First-principles data

CaPbTi2O6 (No. 38) | WC (remark: doubtful: it relaxed to a cell whose proportions differ from the given one's by over 8%) | calculated E_g^dir: 1.821 eV
In3Al2P3Sb2 (No. 160) | DFT (r2SCAN) | crystal density: 4.502 g cm⁻³ | nearest-neighbor distance averaged over all atoms: 2.539 Å | a-axis length: 4.239 Å | lattice parameter c: 52.25 Å | average of the 4 shortest interatomic distances from the Sb site: 2.692 Å
Sc4InN5 (No. 87) | r2SCAN+rVV10 (remark: doubtful: it includes the strain energy of another functional's geometry) | ΔE_f: -1.82 eV/atom
Sr2TeI2 (No. 164), -1% biaxial strain in the (0001) plane | DFT (LDA) | atomic volume: 38.7 A^3/atom
YSc2AlN4 (No. 160) | DFT (r2SCAN) (remark: without LO-TO splitting) | top zone-centre optical mode: 688 1/cm
Ni6Cu2C (No. 225), on the lattice of Ni6Zn2C | DFT-PBEsol | mean density of states in a window of roughly ±0.2 eV centred on E_F: 1.081 states/eV per atom
CsZnSb (No. 160) | DFT (LDA) (remark: doubtful) | electron effective mass: 0.06 m_e
AlPS3Se (P1), +1.6% biaxial strain in the (001) plane | PBEsol0 | calculated electronic band gap: 3.78 eV